We ran r2SCAN+rVV10 on the polar Pca2₁ phase of Hf0.5Zr0.5O2 with 6.25 cat.% Dy and compensating vacancies on 1.56% of O sites (stress-free boundary conditions, one quasirandom Hf15Zr15Dy2O63 simulation cell, whole-cell polarization switching that swaps polar and spacer layers) (remark: not checked against measurements) and found that its switching barrier is 48.5 meV per formula unit, its energy of the reversed state relative to the start, with the dopants left in place is 17.1 meV per formula unit and its spontaneous polarization (half the charge switched along c) is 48.7 μC/cm². When polar orthorhombic (Pca21) Hf0.5Zr0.5O2 with S on 3.12% of the anion sites (zero stress, single Hf16Zr16O62S2 SQS, homogeneous polarization switching via Pbcm, O ions crossing the cation planes) is calculated with HSE06 on r2SCAN+rVV10 geometries (remark: not checked against measurements), the switching barrier is 127.0 meV per formula unit. We ran DFT-LDA on polar orthorhombic (Pca21) HfO2 with Sr on 3.12% of the cation sites and compensating vacancies on 1.56% of the O sites ((001) film at -2% biaxial strain, one quasi-random Hf31SrO63 cell, uniform polarization reversal through the tetragonal structure) (remark: not checked against measurements; the tetragonal structure is distorted) and found that its switching barrier is 68.7 meV per formula unit, its energy of the reversed state relative to the start, with the dopants left in place is 35.1 meV per formula unit and its spontaneous polarization (half the charge switched along c) is 56.6 μC/cm². When ZrO2 (polar orthorhombic, No. 29) doped with Sc on 3.12% of cation sites and F on 1.56% of anion sites (σ = 0, Zr31ScO63F SQS (one configuration), homogeneous P reversal through P4_2/nmc) is calculated with r²SCAN (remark: not checked against measurements), the switching barrier is 43.3 meV per formula unit, the energy of the reversed state relative to the start, with the dopants left in place is 3.8 meV per formula unit and the spontaneous polarization (half the charge switched along c) is 50.4 μC/cm². When wurtzite GaN with Gd on 8.33% of the cation sites (stress-free, one quasi-random Ga44Gd4N48 cell, uniform polarization reversal through the layered hexagonal structure) is calculated with r²SCAN (remark: not checked against measurements), the switching barrier is 428.7 meV per formula unit and the energy of the reversed state relative to the start, with the dopants left in place is 0.5 meV per formula unit. When o-ZrO2 (Pca2₁, polar) (+1% biaxially strained (111) film, homogeneous polarization reversal by polar/spacer layer interchange) is calculated with DFT-LDA (remark: not checked against measurements), the switching barrier is 36.2 meV per formula unit and the spontaneous polarization (half the charge switched along c) is 54.1 μC/cm². When polar orthorhombic (Pca21) HfO2 with Sr on 6.25% of the cation sites and compensating vacancies on 3.12% of the O sites, with the dopants filling adjacent cation planes in turn, normal to the polar phase's b axis (stress-free, Hf30Sr2O62 cell, uniform polarization reversal through the tetragonal structure) is calculated with GGA-PBEsol (remark: not checked against measurements; the tetragonal structure is no minimum here, so the path may pass by others), the switching barrier is 91.8 meV per formula unit, the energy of the reversed state relative to the start, with the dopants left in place is 39.8 meV per formula unit and the spontaneous polarization (half the charge switched along c) is 44.4 μC/cm². When wurtzite-type Al0.75Sc0.25N with yttrium substituted on 8.33% of the cation sites ((0001) thin film, in-plane biaxial strain 0%, one Al32Sc12Y4N48 quasirandom supercell, homogeneous ferroelectric switching along the path through the planar h-BN-like configuration) is calculated with HSE06 on r2SCAN+rVV10 geometries (remark: not checked against measurements), the switching barrier is 270.7 meV per formula unit.